RbAlTiO$_{4}$ in #82 by r2SCAN -> mean atomic volume 18.5 A^3/atom
Pa$_{2}$FeSi$_{3}$ in #44 by r2SCAN -> mean atomic volume 18.2 A^3/atom